fluorinated (001) surface of monoclinic HfO2 with a bridging F coverage of 7.6 nm⁻², surface Hf atom (bonded to 4 O and 2 F, and to Cl of the adsorbate; 0.9 Å below the adsorbate-free surface's top heavy atom) beside reacted SiMe3Cl (split into C3H9Si (on O) and Cl (on Hf)), surface coverage 0.95 nm⁻²; r2SCAN ΔSCF on r2SCAN+rVV10 geometries (remark: its lab check passed, but had no case like this; one of several forms of this termination; the surface is metastable, as it has a lower form; its calibration, in a metal, may not carry over; other products may be lower; less sure for a transition metal in a compound); E_B(Hf 4f7/2) (adsorbate-free surface E_vac = 0, calibrated to one experimental line) 23.06 eV
α-cristobalite SiO2(101) with 2.4 OSiMe3 and 2.4 OH per nm², Hf atom (bonded to 4 Cl, and to O of the surface) of intact adsorbed HfCl4, coverage 0.61 per nm²; r2SCAN ΔSCF on r2SCAN+rVV10 geometries (remark: its lab check passed, but had no case like this; one of several forms of this termination; its calibration, in a metal, may not carry over; less sure for a transition metal in a compound); E_B(Hf 4f7/2) (adsorbate-free surface E_vac = 0, calibrated to one experimental line) 22.75 eV